crystal & space group & case & functional & remark & result \\
\hline
Ba2O6SnTi & Amm2 & neutral native Ba interstitial (Ba_i), 30-atom supercell, referenced to the pure elements & DFT-PBEsol & doubtful: the cell isn't fully relaxed & defect formation energy 8.6 eV \\
MoTa5 & C2/m & Ta-site Sc (Sc_Ta) (site 3 of 3), substitution level 1/20 & DFT (r2SCAN) & - & density of electronic states g(E) within roughly 0.4 eV on either side of the Fermi level 1.036 states/eV per atom \\
Ir2Cu2S3O3 & Cm & - & DFT (LDA) & doubtful: it includes the strain energy of another functional's geometry & ΔHf -0.6 eV/atom \\
IrPd2Zn5(100) slab & I4/mmm & t_film = 9.7 Å & DFT-PBEsol & - & calculated bandgap 0.0 eV \\
CaHf3N4 & P63/mmc & Hf-site Zr (Zr_Hf) (site 1 of 2), dopant: Zr, 5.56% & DFT-PBEsol & - & density of electronic states g(E) within roughly 0.4 eV on either side of the Fermi level 0.233 states/eV per atom \\
Ge2O8TaY & I-4m2 & - & SevenNet-l3i5 (machine-learned potential) & - & elastic constant C44 69.59 GPa; Hill-averaged Poisson ratio 0.315 \\
Br4Pb6SeTe3 & P1 & - & revTPSS & doubtful: it includes the strain energy of another functional's geometry & ΔHf -0.6 eV/atom \\
Nb3TeCl7 & - & sheet & hybrid DFT (HSE06) & doubtful & E_vac − E_VBM 6.1 eV \\
CoFe & Pm-3m & - & DFT-PBEsol & doubtful & density of electronic states g(E) within roughly 0.4 eV on either side of the Fermi level 0.907 states/eV per atom \\
InGa4As5 & I-4m2 & - & DFT-PBEsol & - & bulk modulus K 66 GPa \\
Cu8O7 & I-4m2 & neutral O vacancy (V_O) (site 5 of 5), 30-atom cell, Cu-rich growth conditions & hybrid DFT (HSE06) & doubtful: it includes the strain energy of another functional's geometry & defect formation energy 0.0 eV \\
CMnO3 & P2/c & C-site Ge (Ge_C), substitution level 1/6 & DFT-PBEsol & not the ground state & net magnetic moment of the simulation cell (spin only) 30 μ_B; largest atomic spin magnetic moment 4.264 μ_B \\
AgCu6 & Immm & (110) surface, 10.5 Å film & hybrid DFT (HSE06) & doubtful: it includes the strain energy of another functional's geometry & surface energy σ 1.1 J/m2 \\
Nb4Ta(001) slab & I4/m & t_film = 9.8 Å & DFT-PBEsol & - & density of electronic states g(E) within roughly 0.2 eV on either side of the Fermi level 0.983 states/eV per atom \\
CCrNW & P3m1 & N-site S (S_N), substitution level 1/9 & DFT (r2SCAN) & - & cell parameter a 2.840 angstrom; c 5.444 angstrom; avg. dopant–NN distance (6 neighbors) 2.249 angstrom; relative change in mean atomic volume 2.495 % \\
KNO2(001) slab & P21/c & t_film = 6.7 Å & DFT-PBEsol & - & calculated Eg^dir 2.737 eV \\
AgAlTe2 & - & (010) film, about 9 Å thick ({110} on the underlying cubic axes), with S for the outermost Te & TM & - & electron affinity χ 4.3 eV \\
Cu2P2Sn(10-11) slab & P-3m1 & t_film = 5.9 Å & DFT-PBEsol & - & E_vac − EF 4.8 eV \\
Nb2WMo & Fm-3m & (110) surface, 9.0 Å film & SevenNet-0 (machine-learned potential) & - & surface energy σ 2.7 J/m2 \\
AlMo4S8(001) slab & I-4m2 & t_film = 9.7 Å & DFT-PBEsol & - & surface energy σ 0.5 J/m2 \\
HfZr3CN3 & Pm-3m & neutral N vacancy, 32-atom cell, from the pure elements & hybrid DFT (HSE06) & doubtful: it includes the strain energy of another functional's geometry & defect formation energy 3.5 eV \\
AgBHg2Se4 & I-4 & - & DFT (r2SCAN) & - & cell parameter a 5.815 angstrom; c 11.44 angstrom; ρ 7.173 g/cc; average distance from each atom to its closest neighbor 2.303 angstrom; mean nearest-neighbour (NN) distance of mercury for a coordination number of 4 2.708 angstrom \\
RhScZn4 & F-43m & neutral Sc vacancy (V_Sc), 24-atom supercell, referenced to the pure elements & DFT (r2SCAN) & - & defect formation energy 4.2 eV \\
B2Ba2O6Sr & C2/m & neutral Cu interstitial (Cu_i), supercell size: 33 atoms & DFT-PBEsol & doubtful & net magnetic moment of the simulation cell (spin only) 0.333 μ_B; largest atomic spin magnetic moment 0.013 μ_B \\
Ca2AlSi & Amm2 & (010) surface, 15.5 Å film & HISS & - & calculated bandgap 0.0 eV \\
La2W2O9 & P-1 & Y substituting for La (site 1 of 2), 1 in 4 & rev-vdW-DF2 & doubtful: it includes the strain energy of another functional's geometry & energy of substitution 0.6 eV \\
Ge13Si & R3 & Ge-site Al (Al_Ge) (site 5 of 5), substitution level 1/52 & vdW-DF-cx & doubtful: it includes the strain energy of another functional's geometry & energy of substitution 0.2 eV \\
Au2Ba3Ge4 & - & film with its surfaces parallel to the (001) planes, ~9 Å thick, indexed on the ordered crystal's axes, outermost Ba replaced by La & DFT-PBEsol & - & E_vac − EF 3.9 eV \\
Ni6AgIn4Bi & Imm2 & - & r²SCAN+SOC & - & density of electronic states g(E) within roughly 0.4 eV on either side of the Fermi level 0.508 states/eV per atom \\
CrNTa & P31m & N-site C (C_N) (site 2 of 2), substitution level 1/9 & DFT (r2SCAN) & - & density of electronic states g(E) within roughly 0.4 eV on either side of the Fermi level 0.658 states/eV per atom \\
Al2As2K2O & P-1 & - & DFT (r2SCAN) & doubtful & directionally averaged hole effective mass (harmonic mean) 0.466 mₑ \\
Pb2TeSe & Pmma & - & PET-OMAD-S (machine-learned potential) & - & average volume per atom 31 Å^3/atom \\